First-principles data

formula & case & theory & remark & mean polar displacement of Ti along a [Å] & mean polar displacement of Ti along b [Å] & mean polar displacement of Ti along c [Å] \\
\hline
anatase TiO2 co-doped with 1 In substituting for Ti and 1 interstitial H per 16 formula units & lowest-energy configuration found, zero stress, space group Pm, axes of the ideal anatase cell with a ≤ b & LDA & not checked against measurements; includes local shifts around the defects & 0.013 & 0.000 & 0.000 \\
perovskite BaTiO3 with 2 Nd for Ba and 2 Al for Ti in 8 formula units & one quasi-random cell, stress-free, space group Cm, pseudocubic axes a ≤ b ≤ c & LDA & not checked against measurements; includes local shifts around the defects & 0.008 & 0.034 & 0.034 \\